| Crystal | Symmetry | System | lab value | Theory | Remark | Result |
|---|---|---|---|---|---|---|
| Hf2InC | R3m | - | Hf2InC (P63/mmc): density 11.57 g/cm³ (theoretical density from lattice parameters) | r2SCAN | - | volumetric mass density 11.40 g/cm3; average nearest-neighbour interatomic distance 2.481 angstrom; unit-cell edge length a 3.306 angstrom; cell length c 22.34 angstrom; shortest interatomic distance involving In 3.143 angstrom |
| wurtzite BeS | - | under biaxial strain of +1% in the (0001) plane | - | r2SCAN | without LO-TO splitting | highest optical phonon frequency at Γ 599 1/cm |
| CdAl2SiN4 | I-42m | at 10 GPa | - | PET-MAD-S 1.6 (machine-learned potential) | without LO-TO splitting | highest optical phonon frequency at Γ 880 1/cm |
| AsSeCl | P3m1 | +3% equibiaxial strain in (0001), other strain components zero | - | LDA | without LO-TO splitting | highest optical phonon frequency at Γ 262 1/cm |
| ordered MgSe0.5Te0.5 | I-42d | at p = 3 GPa | - | DD-RSH-CAM | - | calculated smallest valence-to-conduction band gap at the same k-point 3.942 eV |
| MnRh2Si | Fm-3m | - | - | r2SCAN | - | volumetric mass density 9.119 g/cm3; average nearest-neighbour interatomic distance 2.575 angstrom; unit-cell edge length a 5.947 angstrom; average Si-site bond length (8 nearest neighbors) 2.575 angstrom |
| ordered Ga0.5Al0.5As0.5Sb0.5 | Pmc21 | - | - | PBEsol+D3(BJ) | - | lowest optical phonon frequency at Γ (imaginary shown as negative) 41.88 1/cm |
| CaPb2SnTe4 | P4/mmm | - | - | r2SCAN | - | lowest optical phonon frequency at Γ (imaginary shown as negative) -42.73 1/cm |
| Ta8AlGaGe2 | P422 | - | - | LDA | doubtful: it includes the strain energy of another functional's geometry | E_form -0.27 eV/atom |
| Ba2GeSe4 | Ama2 | -2.4% biaxial strain in the (001) plane, other dimensions held | - | PBEsol | - | strain energy Es 6.819 meV atom⁻¹; avg. in-plane stress (+ = tension) -1.542 GPa |
| SrBiAsO6 | P312 | - | - | MACE-MPA-0 (machine-learned potential) | - | atomic volume 14.8 A^3/atom |
| K2LiInCl6 | P-3m1 | - | - | r2SCAN | - | mean high-frequency relative permittivity 2.633; directionally averaged long-wavelength refractive index 1.623; birefringence (ne − no) 0.003 |
| MgScPdIn | F-43m | - | - | PBEsol | - | compression modulus 87 GPa |
| CaAl2As2 | R-3m | with the lattice vectors of CaIn2As2 | - | GW (G₀W₀@r2SCAN) | - | calculated VBM–CBM gap 0.89 eV |
| ordered Cs0.5K0.5CdP | P-3m1 | - | - | r2SCAN | - | unit-cell edge length a 4.417 angstrom; cell length c 10.74 angstrom; volumetric mass density 4.198 g/cm3; average nearest-neighbour interatomic distance 2.932 angstrom |
| Gd3CuAg2O6 | C2/m | - | - | MACE-MPA-0 (machine-learned potential) | - | compression modulus 106 GPa |